Calculated properties

r2SCAN gives Rh$_7$Bi$_4$S$_4$ in C2/m, monoclinic a ΔH$_f$ of -0.40 eV atom⁻¹.
r2SCAN predicts that K$_4$OI$_2$ in I4/mmm, tetragonal has a ΔH$_f$ of -1.52 eV atom⁻¹.